the CRhV2(11-20) surface (space group R3m, no. 160) (5.7 Å thin film) was studied in MACE-MPA-0 (machine-learned potential), where its surface energy equals 2.82 J/m².

the Cd4S4TeZn(100) surface (space group I-4m2, no. 119) (6.2 Å thin film) was studied in HSE06 (remark: doubtful: the cells may differ in a second way, such as a distortion that only some of them made, so their differences needn't come from the stated change), where its surface energy equals 0.37 J/m².

Within PBEsol, the Cu2GeHgS2Se2(110) surface (space group Fmm2, no. 42) (5.6 Å thin film) is found to have a surface energy of 0.42 J/m².

the CaLaZn(100) surface (space group I4mm, no. 107) (3.6 Å thin film) was studied in r²SCAN+SOC (remark: doubtful: it includes the strain energy of another functional's geometry), where its surface energy equals 0.91 J/m².

The (100) surface of Be2SnSiP4 (space group I-4) (5.2 Å film) was studied in PET-OMat-S+D3(BJ) (machine-learned potential), where its surface energy equals 1.18 J/m².

Within r²SCAN, the GeNbNi(100) surface (space group Pnma, no. 62) (9.4 Å thin film) is found to have a surface energy of 2.72 J/m².

Within PET-OMAD-S (machine-learned potential), the (001) surface of NbIr (space group Pmma) (4.8 Å film) is found to have a surface energy of 2.21 J/m².

Within r²SCAN+D4, the Br5InK4(001) surface (space group I4/m, no. 87) (13.1 Å thin film) is found to have a surface energy of 0.15 J/m².

Within SevenNet-0+D3(BJ) (machine-learned potential), the AgBa2LiP2(11-20) surface (space group P-6m2, no. 187) (8.9 Å thin film) is found to have a surface energy of 0.85 J/m².

Within r²SCAN+SOC, the HfMgZn(100) surface (space group P4/nmm, no. 129) (6.4 Å thin film) (remark: doubtful: it includes the strain energy of another functional's geometry) is found to have a surface energy of 1.52 J/m².

the Li4O5U(110) surface (space group I4/m, no. 87) (9.5 Å thin film) was studied in r²SCAN, where its surface energy equals 0.59 J/m².

Within HSE06, the (001) face of aragonite (CCaO3) (4.0 Å thin film) is found to have a surface energy of 0.57 J/m². As measured, CCaO3 (R-3c) has a surface energy of 0.23 J/m² (single crystal, solid-vapour).

Within HSE06, the Ba2BiCu3O6(101) surface (space group P4/mmm, no. 123) (11.0 Å thin film) (remark: doubtful: it includes the strain energy of another functional's geometry) is found to have a surface energy of 0.69 J/m².

Within r²SCAN, the CuPSr(11-20) surface (space group P-6m2, no. 187) (14.1 Å thin film) is found to have a surface energy of 0.98 J/m².

the Ag2AlBa(11-20) surface (space group R-3m, no. 166) (11.4 Å thin film) was studied in HSE06 (remark: doubtful: it includes the strain energy of another functional's geometry), where its surface energy equals 0.75 J/m².

the O4WZn(001) surface (space group P2_1/c, no. 14) (5.1 Å thin film) was studied in PBEsol, where its surface energy equals 0.77 J/m².

The (010) surface of Ta3Mo2Rh (space group Cmmm) (6.7 Å film) was studied in r²SCAN+SOC (remark: doubtful: it includes the strain energy of another functional's geometry), where its surface energy equals 3.35 J/m².

Within LDA, the (001) surface of NaMgSb (space group P4/nmm) (7.6 Å film) is found to have a surface energy of 0.30 J/m².

Within AM05, the As2CsNaPt(100) surface (space group Cmcm, no. 63) (6.8 Å thin film) (remark: doubtful: it includes the strain energy of another functional's geometry) is found to have a surface energy of 0.12 J/m².

the Ba2HgSb2(100) surface (space group Cmc2_1, no. 36) (9.7 Å thin film) was studied in HSEsol (remark: doubtful: it includes the strain energy of another functional's geometry), where its surface energy equals 0.59 J/m².

Within PET-OMat-S (machine-learned potential), the (110) surface of Sc5PtAu4 (space group P4/mmm) (4.7 Å film) is found to have a surface energy of 1.04 J/m².

The (010) surface of K2Ni3Se4 (space group Fddd) (7.8 Å film) was studied in r²SCAN, where its surface energy equals 0.82 J/m².

Within PBEsol, the GaIrSc(10-10) surface (space group P-62m, no. 189) (12.1 Å thin film) is found to have a surface energy of 1.82 J/m².

the AlCoNb(010) surface (space group Pnma, no. 62) (7.7 Å thin film) was studied in PET-OMat-S (machine-learned potential), where its surface energy equals 2.03 J/m².

Within HSE06, the AgIr2Mg3(110) surface (space group P4/mmm, no. 123) (9.0 Å thin film) (remark: doubtful: it includes the strain energy of another functional's geometry) is found to have a surface energy of 1.56 J/m².

Within r²SCAN+SOC, the (100) surface of Ti2Ta2Zn (space group Fmmm) (5.2 Å film) is found to have a surface energy of 2.21 J/m².

Within HSE12s, the B2CY(100) surface (space group Pbam, no. 55) (6.7 Å thin film) (remark: doubtful: it includes the strain energy of another functional's geometry) is found to have a surface energy of 2.55 J/m².

Within r²SCAN, the Hf5Ru4V(110) surface (space group P4/mmm, no. 123) (9.1 Å thin film) (remark: doubtful) is found to have a surface energy of 2.15 J/m².

The (110) surface of MgNi2Al (space group P4/mmm) (4.1 Å film) was studied in HSE06 (remark: doubtful: it includes the strain energy of another functional's geometry), where its surface energy equals 1.54 J/m².

Within PBEsol, the BaO6V2(010) surface (space group P2_1/c, no. 14) (7.9 Å thin film) is found to have a surface energy of 0.59 J/m².

Within PBEsol, the InNp2Rh2(100) surface (space group P4/mbm, no. 127) (11.2 Å thin film) is found to have a surface energy of 1.64 J/m².

The (010) surface of In2Ga3AsSb4 (space group Imm2) (8.8 Å film) was studied in r²SCAN, where its surface energy equals 0.52 J/m².